First-principles data

formula & space group & case & method & remark & result \\
\hline
InCl3 adsorbed on Si(100)-(2×1), with one H on each dimer atom & - & coverage 0.85 per nm², intact & r²SCAN+rVV10 & at best metastable, as a reacted form is lower in r2SCAN+rVV10 & net charge of the adsorbed species by Bader partitioning -0.13 e; change in vacuum level on adsorption 0.65 eV \\
rhombohedral LuHCl & R-3m, rhombohedral & r2SCAN-optimized geometry & r2SCAN & without dispersion, so weakly bound layers or chains may lie too far apart & ballistic conductance per unit area across the (0001) plane 0.0180 ×10¹⁵ S/m²; ballistic conductance per unit area across the (10-10) plane 0.117 ×10¹⁵ S/m²; ballistic conductance per unit area across the (11-20) plane 0.117 ×10¹⁵ S/m²; ballistic conductance per unit area across the (10-11) plane 0.116 ×10¹⁵ S/m² \\
Si2N2O & Cmc21 & P on Si's site, charge 0, spin 1/2, about C1 symmetry, nucleus: N with 1 P at 1.70 Å and 2 Si at 1.73 to 1.75 Å, 1.7 Å from the atom with the most spin & r²SCAN on HSE06 geometries & this charge is never the stable one; in a test radical the isotropic part was over 25% off the all-electron value & isotropic part of the nitrogen-14 hyperfine tensor 26.9 MHz; b(¹⁴N) in A∥ = a + 2b 1.91 MHz \\
gas-phase dissociation MoCl(OEt)⁺ → MoCl + OEt⁺ (rearranged) & - & - & ωB97M-V//ωB97X-D3(BJ) & not checked against measurements & fragmentation energy at 0 K 2.45 eV \\
a-In–Ga–Zn–O with cation ratio In:Ga:Zn = 4:2:3 & - & O atom (bonded to 1 In, 1 Ga and 2 Zn; 3.77 Å from the defect) at interstitial H (charge +1; as a hydroxyl; nearest metals Zn at 2.3 Å, Zn at 2.4 Å, In at 2.7 Å, In at 2.8 Å and Ga at 2.9 Å) & r2SCAN & such values missed their lab check; a learned potential made the glass; the structure isn't a minimum in HSE06; includes a lasting rearrangement of the glass & electric quadrupole coupling constant C_Q of the O-17 nucleus 5.36 MHz; asymmetry parameter η of the electric field gradient tensor 0.27 \\
Cl in place of one Ti atom in the top plane of the Si/Ti-terminated C54-TiSi2(131) surface & - & a < b < c setting, Cl relaxes off-site & rev-vdW-DF2 & metastable, as the impurity lies lower away from the site & vertical position of Cl above the clean surface's outermost atoms 1.25 Å; off-centre displacement of the chlorine atom 1.96 Å; shortest Cl–Si distance 2.29 Å; shortest Cl–Ti distance 2.61 Å; partial charge on Cl from Bader analysis -0.69 e; maximum host-atom displacement 0.22 Å \\
β-Si3N4(0001) slab capped with 6.0 OH/nm² and 6.0 NH/nm² & - & etch step (*N)2(*NH)SiF + H2O(g) → (*N)(*NH)SiF(OH) + *NH (H2O breaking the Si-N back bond (to *N)), 1.50 nm² surface cell & HSE06-D3(BJ)//r²SCAN+rVV10 with a CCSD(T) cluster correction & not checked against measurements; the surface is metastable, as it has a lower form & binding energy of the reactant to the surface (negative if bound) -0.51 eV; product energy relative to the separated reactants 0.52 eV \\
orthorhombic NiSi & Pnma, orthorhombic & sodium interstitial migration, lattice parameters b < a < c & RPBE on r²SCAN geometries & not checked against measurements & activation energy for migration in the [010] direction 1.79 eV; activation energy for migration in three dimensions 1.84 eV; solution energy at the highest saddle point, relative to bulk Na 5.71 eV; energy cost of the true interstitial over the most stable form, where it replaces a host atom on its site 0.52 eV; diffusion barrier between interstitial sites, excluding paths that rest on a host atom's site 1.51 eV \\